According to PBEsol, polar o-ZrO2 with 12.5% of the cations replaced by Ga and 3.12% of the O sites left vacant as compensation (εxx = εyy = 0% referred to the polar phase's (001) plane, this phase's own lowest-energy orientation, one SQS realization, Zr28Ga4O62) (remark: not checked against measurements; the best-oriented polar phase is strongly distorted) has a shortest edge of the pseudocubic cell of 5.036 Å, a middle edge of the pseudocubic cell of 5.069 Å and a longest edge of the pseudocubic cell of 5.249 Å.